| Formula | Space group | Case | Theory | Remark | Result |
|---|---|---|---|---|---|
| SiO2 on Si(001) (model 2) | - | O atom (bonded to 2 Si at 1.62 to 1.64 Å with an angle of 133°; 2.6 Å from the defect's centre; 1.5 Å into the amorphous SiO2 from the interface) at interstitial H (charge 0; spin moment 1 μB; 0.1 Å into the Si from the interface) in a stack | PBEsol ΔSCF on HSE06 geometries | atoms' shifts narrowly missed their lab check; one small model of the interface; the mean of any spin-split line | O 1s CLS vs. mean BE inside defect-free a-SiO2 -0.61 eV |
| Al2O3 on SiO2 (both amorphous) | - | O atom (bonded to 2 Si at 1.61 to 1.62 Å with an angle of 133°; 5.0 Å from the defect's centre; 1.9 Å into the amorphous SiO2 from the interface) at an O vacancy (charge 0; 3.1 Å into the amorphous SiO2 from the interface) in a stack | HSE06 ΔSCF | atoms' shifts narrowly missed their lab check; one small model of the interface | O 1s CLS vs. the same atom with the defect absent -0.09 eV |
| F-covered α-cristobalite SiO2(101) (F coverage = 4.9 nm⁻²) | - | O atom (bonded to C and Al, and to Si of the surface) of intact adsorbed AlMe2(OiPr), coverage 0.61 per nm² | PBEsol ΔSCF on r²SCAN+rVV10 geometries | not checked against measurements | O 1s binding energy shift relative to O bonded to C and Al in gas-phase AlMe2(OiPr) 2.64 eV |
| amorphous Ga-Zn oxide (Ga:Zn = 5:1) | - | O atom (of a hydroxyl; neighbours Ga at 1.89 Å (which has 4 O), Ga at 1.92 Å (4 O); H at 0.972 Å; 0.97 Å from the defect) at interstitial H (charge +1; as a hydroxyl; nearest metals Ga at 2.4 Å, Ga at 2.5 Å, Ga at 2.9 Å, Ga at 3.1 Å and Zn at 3.3 Å) | r²SCAN ΔSCF | a learned potential made the glass; without the cell's charged background, about 0.2 eV higher per unit of positive charge | XPS chemical shift ΔE_b of the O 1s level relative to its mean in the defect-free film 2.06 eV |
| hydroxylated hexagonal La2O3(0001), with 10.0 OH per nm² | - | surface O atom (bonded to 3 La, and to Hf of the adsorbate; 0.3 Å below the adsorbate-free surface's top heavy atom) beside the adsorbed product of the step O-Hf(NEtMe)3* + H2O → O-Hf(NEtMe)2(OH)* + HNEtMe (earlier: Hf(NEtMe)4 binds at O-H and loses NEtMe as HNEtMe), coverage 0.83 per nm² | HSE06 ΔSCF on r²SCAN+rVV10 geometries | its lab check passed, but had no case like this; one of several forms of this termination; the surface is metastable, as it has a lower form; the substrate's O line converged slowly; the product may have lower forms; a little less sure, as it converged slowly | XPS chemical shift of O 1s from the substrate component 0.41 eV |
| HfO2 on SiO2 (both amorphous) | - | O atom (bonded to 2 Si at 1.69 to 1.71 Å and 1 Hf at 2.40 Å; 3.3 Å from the defect's centre; 1.5 Å into the amorphous SiO2 from the interface) at interstitial O (charge -2; 1.4 Å into the amorphous SiO2 from the interface) in a stack | HSE06 ΔSCF | atoms' shifts narrowly missed their lab check; one small model of the interface; includes a wider rearrangement of the stack | O 1s CLS vs. the same atom with the defect absent -0.38 eV |
| HZO | Pc | La incorporated on the Hf sublattice complexed with N incorporated on the O sublattice (La_{Hf}–N_{O}), polar orthorhombic phase, Hf and Zr in alternate (001) planes, charge +2, on the O site with 2 Hf at 2.12 to 2.24 Å and 2 Zr at 2.15 to 2.26 Å, atom: O with 1 Hf at 2.08 Å, 2 Zr at 2.12 to 2.22 Å, 1 La at 2.48 Å and 1 N at 2.66 Å, 2.5 Å from the defect | PBEsol ΔSCF on r²SCAN geometries | such values missed their lab check | O 1s core-level shift relative to the same site in the perfect crystal 0.30 eV; O 1s core-level shift with respect to the site-averaged pristine bulk value 0.53 eV |
| Ga2O3 in the amorphous phase | - | O atom (neighbours Ga at 1.85 Å (which has 4 O), Ga at 1.89 Å (4 O), Ga at 2.07 Å (5 O); 2.68 Å from the defect) at interstitial H (charge -1; as H on metal; nearest metals Ga at 1.6 Å, Ga at 2.3 Å, Ga at 3.0 Å, Ga at 3.1 Å and Ga at 3.2 Å) | HSE06 ΔSCF on r²SCAN geometries | not checked against measurements; a learned potential made the glass; usually not the lowest form at this charge; without the cell's charged background, about 0.2 eV higher per unit of positive charge | XPS chemical shift ΔE_b of the O 1s level relative to its mean in the defect-free film -0.30 eV |